First-principles data

In4NSb3 [I222], under 2 GPa pressure by MS-PBEl (remark: doubtful: the k-mesh, or the interpolation on it, may be too coarse) => mean density of states in a window of roughly ±0.2 eV centred on E_F 0.461 states/eV per atom